According to ωB97X-D3(BJ), gaseous ZnMe(NMe2) (name: (dimethylamido)(methyl)zinc) has a zero-point energy of 3.190 eV.
At the ωB97X-D3(BJ) level, gaseous Ge(NMe2)3 (name: tris(dimethylamido)germanium) shows a zero-point energy of 6.735 eV.
At the ωB97X-D3(BJ) level, gaseous Sb(OMe)⁻ (doublet, anion of: methoxoantimony) shows a zero-point energy of 1.099 eV, a lowest harmonic wavenumber of 111 cm-1 and a highest harmonic wavenumber of 2994 cm-1.
According to ωB97X-D3(BJ), gaseous RuS3 (name: ruthenium trisulfide) has a zero-point energy of 0.139 eV.
At the ωB97X-D3(BJ) level, gaseous GeF4(py) (name: tetrafluoro(pyridine)germanium) shows a zero-point energy of 2.789 eV.
At the ωB97X-D3(BJ) level, gaseous MoSCl⁺ (triplet, cation of: chlorosulfidomolybdenum) shows a zero-point energy of 0.078 eV.
At the ωB97X-D3(BJ) level, gaseous W(C6H6)(CO)2⁺ (doublet, cation of: (benzene)dicarbonyltungsten) shows a zero-point energy of 3.249 eV.
According to ωB97X-D3(BJ), gaseous GaI (name: gallium monoiodide) has a zero-point energy of 0.015 eV and a harmonic wavenumber of 238 cm-1.
According to ωB97X-D3(BJ), gaseous GeH2(NMe2)2 (name: bis(dimethylamino)germane) has a zero-point energy of 4.935 eV.
At the ωB97X-D3(BJ) level, gaseous TiCl3(NH2)⁺ (doublet, cation of: amidotrichlorotitanium) shows a zero-point energy of 0.777 eV, a lowest harmonic wavenumber of 67 cm-1 and a highest harmonic wavenumber of 3533 cm-1.
At the ωB97X-D3(BJ) level, gaseous CrOF3⁺ (singlet, cation of: trifluorooxochromium) shows a zero-point energy of 0.340 eV, a lowest harmonic wavenumber of 234 cm-1 and a highest harmonic wavenumber of 1270 cm-1.
According to ωB97X-D3(BJ), gaseous CH3CHF⁺ (singlet, cation of: 1-fluoroethyl radical) has a zero-point energy of 1.494 eV, a lowest harmonic wavenumber of 118 cm-1 and a highest harmonic wavenumber of 3203 cm-1.
At the ωB97X-D3(BJ) level, gaseous WI6⁺ (doublet, rearranged, cation of: tungsten hexaiodide) shows a zero-point energy of 0.114 eV, a lowest harmonic wavenumber of 16 cm-1 and a highest harmonic wavenumber of 261 cm-1.
According to ωB97X-D3(BJ), gaseous WF2⁻ (quartet, anion of: tungsten difluoride) (remark: a ground state's spin is unsure) has a zero-point energy of 0.080 eV.
At the ωB97X-D3(BJ) level, gaseous Hf(MeCp)2⁺ (doublet, cation of: bis(methylcyclopentadienyl)hafnium) shows a zero-point energy of 6.133 eV.
At the ωB97X-D3(BJ) level, gaseous Rh(dmae)⁻ (quartet, anion of: (2-dimethylaminoethoxo)rhodium) (remark: a ground state's spin is unsure) shows a zero-point energy of 3.904 eV.
At the ωB97X-D3(BJ) level, gaseous InMe(NMe3) (name: methyl(trimethylamine)indium) shows a zero-point energy of 4.265 eV.
According to ωB97X-D3(BJ), gaseous SnCl(OH)⁻ (doublet, anion of: chloro(hydroxo)tin) has a zero-point energy of 0.357 eV.
According to ωB97X-D3(BJ), gaseous CF3CHO⁺ (doublet, cation of: trifluoroacetaldehyde) has a zero-point energy of 0.842 eV, a lowest harmonic wavenumber of 28 cm-1 and a highest harmonic wavenumber of 2976 cm-1.
According to ωB97X-D3(BJ), gaseous AlBr2I⁻ (doublet, anion of: dibromoiodoaluminium) has a zero-point energy of 0.078 eV.
At the ωB97X-D3(BJ) level, gaseous WOBr2 (name: dibromooxotungsten) (remark: a ground state's spin is unsure) shows a zero-point energy of 0.124 eV.
At the ωB97X-D3(BJ) level, gaseous SiMe2(OH)⁺ (singlet, cation of: hydroxodimethylsilicon) shows a zero-point energy of 2.397 eV.
According to ωB97X-D3(BJ), gaseous P(OMe)3 (name: trimethoxyphosphine) has a zero-point energy of 3.530 eV.
According to ωB97X-D3(BJ), gaseous Mg(allyl)2⁺ (doublet, cation of: bis(allyl)magnesium) has a zero-point energy of 3.726 eV.
At the ωB97X-D3(BJ) level, gaseous Mn(CO)3⁻ (triplet, anion of: tricarbonylmanganese) (remark: a ground state's spin is unsure) shows a zero-point energy of 0.623 eV, a lowest harmonic wavenumber of 63 cm-1 and a highest harmonic wavenumber of 2004 cm-1.
According to ωB97X-D3(BJ), gaseous SeBr4 (name: selenium tetrabromide) has a zero-point energy of 0.099 eV, a lowest harmonic wavenumber of 60 cm-1 and a highest harmonic wavenumber of 326 cm-1.
At the ωB97X-D3(BJ) level, gaseous HC3N⁻ (doublet, anion of: cyanoacetylene) shows a zero-point energy of 0.657 eV, a lowest harmonic wavenumber of 170 cm-1 and a highest harmonic wavenumber of 3022 cm-1.
At the ωB97X-D3(BJ) level, gaseous GeMe3(NH2) (name: aminotrimethylgermane) shows a zero-point energy of 3.695 eV.
At the ωB97X-D3(BJ) level, gaseous TaCl4(OAc) (name: (acetato)tetrachlorotantalum) shows a zero-point energy of 1.564 eV.
At the ωB97X-D3(BJ) level, gaseous iPrCp⁻ (singlet, anion of: isopropylcyclopentadienyl radical) shows a zero-point energy of 4.474 eV.
At the ωB97X-D3(BJ) level, gaseous GeCl2⁺ (doublet, cation of: germanium dichloride) shows a zero-point energy of 0.068 eV.
At the ωB97X-D3(BJ) level, gaseous VO2Cl⁻ (doublet, anion of: chlorodioxovanadium) shows a zero-point energy of 0.184 eV.